Calculated properties

r2SCAN + spin-orbit coupling gives CuMnSnSe4 (space group Imma) a mL(Mn) with spins along the c direction of 0.022 μB and a μ_orb of Mn (spins ∥ a) of 0.015 μB.
r2SCAN+rVV10 shifted to the HSE06 gap predicts that KPuSe4 (space group P4/nbm) has a direct absorption onset at α = 10 μm⁻¹ of 2.66 eV.
r2SCAN + spin-orbit coupling predicts that Fe5Al4 (space group I4/mmm) has an anisotropy constant K of -0.18 MJ/m³ and an E_MAE of -0.027 meV per magnetic atom.
r2SCAN predicts that GaSi3C3N (space group Pm) has a largest linear electro-optic coefficient of 0.40 pm/V, a maximum n³r of 6.27 pm/V and a largest electro-optic n³r normalised to the permittivity along the field of 0.63 pm/V.
r2SCAN predicts that Ba4Pt2Zn3 (space group C2/m) has a mean atomic volume of 30.2 A^3/atom.
r2SCAN with HSE06 band edges gives interstitial O in Mg2Ti3O8 (space group P63mc) (in the growth that favours it most) (remark: further charges may be stable) a formation energy at the VBM for charge state +4 of -2.83 eV, a formation energy at the VBM for charge state +3 of -1.65 eV, a formation energy at the VBM for charge state +2 of -0.24 eV and a formation energy at the VBM for charge state +1 of 0.97 eV.
r2SCAN+rVV10 with HSE06 band edges predicts that the point defect Nb(Te) in Te2SeO7 (space group Pmn21) (atomic chemical potentials pinned by the products of host decomposition) has a formation energy at the VBM for charge state +1 of -0.88 eV and a formation energy at the VBM for charge state -1 of 2.52 eV.
r2SCAN+rVV10 gives RbAcHgSe3 (space group P21/m) an absolute value of eQV_zz/h at the mercury nucleus of 139 MHz and a max. NQR freq. (Hg) of 70.5 MHz.
r2SCAN + spin-orbit coupling gives LaFePoO6 (space group P-31c) an anisotropy constant K of 0.10 MJ/m³ and an E_MAE of 0.081 meV per magnetic atom.
r2SCAN+rVV10 with HSE06 band edges predicts that Fm-3m PbF2(110) on Pbam PbZrO3(100) has a conduction band lineup (PbF2 measured from PbZrO3) of 0.26 eV.
r2SCAN+rVV10 with HSE06 band edges predicts that a rhombohedral Bi2Te3(0001)/cubic KMgF3(110) heterostructure has a valence band lineup (Bi2Te3 measured from KMgF3) of 5.30 eV and a conduction band lineup (Bi2Te3 measured from KMgF3) of -4.41 eV.
r2SCAN+rVV10 and r2SCAN predicts that Ba2ZnSb2 (space group Ibam) has a polaron-renormalized hole effective mass of 0.61 m_e.
r2SCAN predicts that Sr2Au2In (space group C2/c) has a Vzz at the Au nucleus of 29.9 ×10²¹ V/m² and an EFG asymmetry (Au) of 0.26.
r2SCAN+rVV10 predicts that the 197Au Mössbauer resonance in Rb2CuAuS2 (space group C2/m) has a quadrupole splitting (QS) at the Au site of -5.39 mm/s, a Vzz at the Au nucleus of -50.0 ×10²¹ V/m² and an EFG asymmetry (Au) of 0.32.
r2SCAN + spin-orbit coupling gives Lu2MoO6 (space group C2/c) an intrinsic S(900 K) along the σ_max axis of 901 μV/K.
r2SCAN + spin-orbit coupling gives MnPt3Al2 (space group Imma) a μ_orb of Mn (spins ∥ a) of 0.024 μB and a Mn orbital moment for magnetization along the b axis of 0.026 μB.
r2SCAN+rVV10 predicts that Sr5SbP2 (space group I4/mcm) has a nearest-neighbour Sr–P distance of 2.97 Å and a nearest-neighbour Sr–Sb distance of 3.61 Å.
r2SCAN gives the 193Ir Mössbauer resonance in Ca2Rh3IrP4 (space group P-4m2) a quadrupole splitting (QS) at the Ir site of -0.71 mm/s, a Vzz at the Ir nucleus of -4.63 ×10²¹ V/m² and an EFG asymmetry (Ir) of 0.00.
r2SCAN predicts that the point defect V(La)[0] in LaScGe (space group I4/mmm) (La-rich) (remark: ends as Sc on La's site beside a vacancy of Sc) has a change in net magnetic moment of -3.1 μB.
r2SCAN with HSE06 band edges predicts that the point defect O(P) in α-iron tetraphosphide (on the 4e position, fractional coordinates 0.35, 0.11, 0.15) has an acceptor level (0/-1) below Ec of 0.45 eV.
r2SCAN with HSE06 band edges gives the point defect W(Sb) in NaBa4Sb3O12 (space group Im-3m) (at the chemical potential limit most favorable to the defect) (remark: further charges may be stable) a formation energy at the VBM for charge state +1 of -2.54 eV and a formation energy at the VBM for charge state 0 of 0.54 eV.
r2SCAN + spin-orbit coupling gives RbMnBr3 (rubidium manganese bromide) (space group P63/mmc) a mL(Mn) with spins along the c direction of 0.014 μB and a Mn orbital moment for magnetization along the b axis of 0.013 μB.
r2SCAN gives KAu(IO3)4 (space group P1) a root mean square displacement (RMSD) of K along the crystallographic a axis at 298 K of 0.137 Å, a root-mean-square displacement of potassium atoms along b at 298 K of 0.125 Å, a square root of the c-axis mean-square displacement (MSD) of K at 298 K of 0.178 Å, a root mean square displacement (RMSD) of Au along the crystallographic a axis at 298 K of 0.113 Å, a root-mean-square displacement of gold atoms along b at 298 K of 0.099 Å and a square root of the c-axis mean-square displacement (MSD) of Au at 298 K of 0.094 Å.
r2SCAN gives Sc2Rh5Ir (space group Pbam) a Vzz at the Ir nucleus of -10.9 ×10²¹ V/m² and an EFG asymmetry (Ir) of 0.06.